Simulation summary

Ba2AlNbO6 (P4/mmm), neutral Nb vacancy, 40-atom cell, from the pure elements by WC (remark: doubtful: it includes the strain energy of another functional's geometry) -> energy of formation 14.61 eV
ZnTe (zinc telluride) (R3̄m), neutral V_Zn, in the tellurium-rich limit, using a cell of 28 atoms by LDA (remark: doubtful: it includes the strain energy of another functional's geometry) -> energy of formation 1.02 eV
Sc-Ru-Ir-Al compound Sc₃Ru₂IrAl₃ (P6̄2m), neutral V_Sc, pure-element reservoirs, 27-atom supercell by LDA (remark: doubtful: it includes the strain energy of another functional's geometry) -> energy of formation 4.06 eV
Y₁₀Ga₃Sb₃ (yttrium gallium antimonide) (P6̄2m), neutral Gaᵢ, pure-element reservoirs, 32-atom supercell by vdW-DF2 (remark: doubtful: it includes the strain energy of another functional's geometry) -> energy of formation 0.20 eV
Al₅InN₅As (P3m1), neutral V_N (site 2 of 5), pure-element reservoirs, 36-atom supercell by PBEsol -> energy of formation 5.58 eV
Si₄C (Imm2), neutral Cuᵢ, in the carbon-rich limit, using a cell of 30 atoms by PBEsol -> energy of formation 1.44 eV
Ge2HfTiO6 (R3m), neutral O vacancy (site 1 of 2), 40-atom cell, from the pure elements by r2SCAN -> energy of formation 5.40 eV
Rh-Co-Ni-Al compound RhCo₂Ni₃Al₆ (Amm2), neutral Al_Ni (site 2 of 3), pure-element reservoirs, 24-atom supercell by PBEsol -> energy of formation 1.82 eV
Ta₂Mo₂C₃ (tantalum molybdenum carbide) (P1̄), neutral V_Ta, pure-element reservoirs, 28-atom supercell by MACE-MPA-0 (machine-learned potential) -> energy of formation 4.05 eV
Al₈As₇Sb (Cm), neutral V_As (site 1 of 7), pure-element reservoirs, 48-atom supercell by mBEEF (remark: doubtful: it includes the strain energy of another functional's geometry) -> energy of formation 4.54 eV
Hf₆TiN₇ (hafnium titanium nitride) (R3̄), neutral V_N (next to 5 Hf and 1 Ti), pure-element reservoirs, 28-atom supercell by HSE06 (remark: doubtful: it includes the strain energy of another functional's geometry) -> energy of formation 3.18 eV
Sc₄Zn₃Si (scandium zinc silicide) (R3̄m), neutral Sc_Zn (next to 8 Sc, 3 Si and 3 Zn), pure-element reservoirs, 32-atom supercell by optB88-vdW (remark: doubtful: it includes the strain energy of another functional's geometry) -> energy of formation 1.32 eV
La-Y-In compound La₅YIn₆ (C2/m), neutral V_La (site 1 of 3), pure-element reservoirs, 24-atom supercell by HSE06 (remark: doubtful: it includes the strain energy of another functional's geometry) -> energy of formation 2.01 eV
Rh-Pt-In compound Rh₂PtIn (I4/mmm), neutral In_Pt, pure-element reservoirs, 32-atom supercell by PET-MAD-S 1.6 (machine-learned potential) -> energy of formation -0.48 eV
Ru-Cu-Al compound Ru₂Cu₃Al₁₀ (P1̄), neutral V_Al (site 1 of 5), pure-element reservoirs, 30-atom supercell by PET-OMat-S (machine-learned potential) -> energy of formation 2.44 eV
AlPSe₃ (C2/m), neutral V_Se (next to 2 Al and 1 P), pure-element reservoirs, 30-atom supercell by r2SCAN (remark: doubtful: it includes the strain energy of another functional's geometry) -> energy of formation 1.87 eV
FrK2NbO4 (I-42m), neutral Fr interstitial, 32-atom cell, from the pure elements by PBEsol -> energy of formation 3.11 eV
Mg7ZnO8 (Cm), neutral Mg vacancy (site 6 of 7), 32-atom cell, from the pure elements by PBEsol -> energy of formation 8.53 eV
Sr₃Pd₃Si (strontium palladium silicide) (P1̄), neutral V_Sr (next to 5 Pd and 3 Si), pure-element reservoirs, 28-atom supercell by AM05 (remark: doubtful: it includes the strain energy of another functional's geometry) -> energy of formation 2.58 eV
AlKSiO₄ (I4̄), neutral Siᵢ, pure-element reservoirs, 28-atom supercell by LAK (remark: doubtful: it includes the strain energy of another functional's geometry) -> energy of formation 4.70 eV
Si₈Ge₅Sn₃ (P1), neutral V_Si (site 3 of 8), pure-element reservoirs, 32-atom supercell by r2SCAN -> energy of formation 1.18 eV
Rb-Zn-Pb-Sn compound Rb₄Zn₂PbSn (Amm2), neutral V_Sn, pure-element reservoirs, 32-atom supercell by SevenNet-0 (machine-learned potential) -> energy of formation 0.99 eV
Sc₂InAl₂N₅ (scandium indium aluminum nitride) (Imm2), neutral In_Sc (site 2 of 2), pure-element reservoirs, 50-atom supercell by r²SCAN+D3(BJ) -> energy of formation 4.99 eV
Sc-Ag-Ga compound ScAgGa (P6̄m2), neutral Ag_Ga, pure-element reservoirs, 36-atom supercell by PET-OMAD-S (machine-learned potential) -> energy of formation 1.09 eV